Calculated properties

When the (010) surface of Mo$_{2}$AsP (space group Pmc2$_{1}$) (t$_{film}$ = 12.8 Å) is calculated with DFT-PBE, the DOS near E$_{F}$ (about ±0.2 eV) is 0.621 states/eV per atom.

We ran AM05 on the (110) surface of Cu (space group Fm-3m) (6.3 Å film) (remark: doubtful) and found that its DOS near E$_{F}$ (about ±0.2 eV) is 0.348 states/eV per atom.

When the (110) surface of FeNiB (space group Fmmm) (t$_{film}$ = 3.6 Å) is calculated with DFT (LDA), the DOS near E$_{F}$ (about ±0.2 eV) is 1.029 states/eV per atom, the spin polarisation in the vicinity of the Fermi level is -47.23 % and the maximum site-projected spin moment is 2.561 μ_B.

When InGa$_{2}$PSb$_{2}$ (space group P3m1) is calculated with PBE+D3(BJ), the DOS near E$_{F}$ (about ±0.2 eV) is 0.100 states/eV per atom.

When RuCuAl$_{4}$ (space group I422) is calculated with DFT-PBE, the DOS near E$_{F}$ (about ±0.2 eV) is 0.512 states/eV per atom.

We ran DFT-PBE on the (001) surface of B20 MnSi (space group P213) (4.5 Å film) and found that its DOS near E$_{F}$ (about ±0.2 eV) is 0.634 states/eV per atom, its spin polarisation in the vicinity of the Fermi level is -19.44 % and its maximum site-projected spin moment is 2.740 μ_B.

We ran DFT (LDA) on the (100) surface of Pt$_{2}$SnSi (space group Pmn2$_{1}$) (t$_{film}$ = 7.2 Å) (remark: doubtful) and found that its DOS near E$_{F}$ (about ±0.2 eV) is 0.368 states/eV per atom.

We ran PBE+D3 on the (111) surface of Au3Cu (space group Pm-3m) (4.6 Å film) (remark: doubtful: the k-mesh, or the interpolation on it, may be too coarse) and found that its DOS near E$_{F}$ (about ±0.2 eV) is 0.313 states/eV per atom.

When Ti$_{2}$SiGe (space group C2/m) is calculated with r2SCAN+rVV10, the DOS near E$_{F}$ (about ±0.2 eV) is 0.513 states/eV per atom.

When the (100) surface of Au$_{3}$Bi (space group Pmmn) (t$_{film}$ = 7.0 Å) is calculated with RPBE, the DOS near E$_{F}$ (about ±0.2 eV) is 0.439 states/eV per atom.

When the (100) surface of C49 TiSi2 (space group Cmcm) (7.0 Å film) is calculated with DFT-PBE, the DOS near E$_{F}$ (about ±0.2 eV) is 0.602 states/eV per atom.

We ran vdW-DF on the (110) surface of B2 CoFe (space group Pm$\bar{3}$m) (t$_{film}$ = 7.9 Å) and found that its DOS near E$_{F}$ (about ±0.2 eV) is 0.643 states/eV per atom, its spin polarisation in the vicinity of the Fermi level is -63.78 % and its maximum site-projected spin moment is 2.943 μ_B.

We ran DFT-PBE on the (10$\bar{1}$0) surface of YAgPb (space group P$\bar{6}$2m) (t$_{film}$ = 13.1 Å) (remark: doubtful) and found that its DOS near E$_{F}$ (about ±0.2 eV) is 0.333 states/eV per atom.

We ran DFT-PBEsol on the (111) surface of purple plague (Al$_{2}$Au) (t$_{film}$ = 13.9 Å) and found that its DOS near E$_{F}$ (about ±0.2 eV) is 0.443 states/eV per atom.

When the (001) surface of W$_{2}$Mo (space group I4/mmm) (t$_{film}$ = 9.5 Å) is calculated with DFT-PBEsol, the DOS near E$_{F}$ (about ±0.2 eV) is 0.979 states/eV per atom.

When the (100) surface of rutile VO2 (space group P42/mnm) (9.1 Å film) is calculated with DFT-PBEsol, the DOS near E$_{F}$ (about ±0.2 eV) is 0.421 states/eV per atom, the spin polarisation in the vicinity of the Fermi level is 87.97 % and the maximum site-projected spin moment is 0.968 μ_B.

When the (110) surface of HfCu (space group Pm$\bar{3}$m) (t$_{film}$ = 11.3 Å) is calculated with DFT-PBE, the DOS near E$_{F}$ (about ±0.2 eV) is 1.322 states/eV per atom.

We ran DFT-PBEsol on the (110) surface of CsCl-type TiRu (t$_{film}$ = 13.1 Å) and found that its DOS near E$_{F}$ (about ±0.2 eV) is 0.639 states/eV per atom.

We ran DFT-PBE on WCr$_{2}$P$_{3}$ (space group P$\bar{6}$m2) and found that its DOS near E$_{F}$ (about ±0.2 eV) is 0.550 states/eV per atom.

We ran DFT-PBEsol on the (11$\bar{2}$0) surface of TiTaSi$_{2}$ (space group P$\bar{6}$m2) (t$_{film}$ = 7.3 Å) and found that its DOS near E$_{F}$ (about ±0.2 eV) is 0.774 states/eV per atom.

When the (001) surface of alpha-Fe (t$_{film}$ = 8.4 Å) is calculated with AM05, the DOS near E$_{F}$ (about ±0.2 eV) is 1.311 states/eV per atom, the spin polarisation in the vicinity of the Fermi level is -32.67 % and the maximum site-projected spin moment is 3.091 μ_B.

We ran DFT-PBE on the (001) surface of PtCu$_{4}$ (space group Immm) (t$_{film}$ = 13.2 Å) and found that its DOS near E$_{F}$ (about ±0.2 eV) is 0.414 states/eV per atom.

When the (100) surface of WRuO$_{4}$ (space group Cmmm) (t$_{film}$ = 13.6 Å) is calculated with DFT-PBE, the DOS near E$_{F}$ (about ±0.2 eV) is 0.598 states/eV per atom.

We ran DFT-PBE on WGe$_{2}$ (space group I4/mmm) and found that its DOS near E$_{F}$ (about ±0.2 eV) is 0.299 states/eV per atom and its average v$_{F}$ is 4.578 10⁵ m/s.

When the (010) surface of RuAl$_{2}$N$_{3}$ (space group Pmmn) (t$_{film}$ = 4.2 Å) is calculated with DFT (LDA), the DOS near E$_{F}$ (about ±0.2 eV) is 0.393 states/eV per atom.

When the (0001) surface of hcp Ag (space group P63/mmc) (7.2 Å film) is calculated with DFT-r2SCAN (remark: doubtful), the DOS near E$_{F}$ (about ±0.2 eV) is 0.292 states/eV per atom.

When the (100) surface of theta-Al$_{2}$Cu (space group I4/mcm) (t$_{film}$ = 11.9 Å) is calculated with PW91, the DOS near E$_{F}$ (about ±0.2 eV) is 0.397 states/eV per atom.

When ScCu3 (space group I4/mmm) is calculated with DFT (LDA), the DOS near E$_{F}$ (about ±0.2 eV) is 0.486 states/eV per atom and the average v$_{F}$ is 4.910 10⁵ m/s.

We ran DFT-PBEsol on the (110) surface of PtAgCuZn (space group Pmm2) (8.9 Å film) and found that its DOS near E$_{F}$ (about ±0.2 eV) is 0.360 states/eV per atom.

We ran DFT-PBE on the (101) surface of CuO (space group P42/mmc) (10.3 Å film) and found that its DOS near E$_{F}$ (about ±0.2 eV) is 0.621 states/eV per atom.

We ran DFT-PBEsol on B20 NiSi and found that its DOS near E$_{F}$ (about ±0.2 eV) is 0.327 states/eV per atom.

When nisbite (NiSb$_{2}$) is calculated with DFT-PBE, the DOS near E$_{F}$ (about ±0.2 eV) is 0.412 states/eV per atom.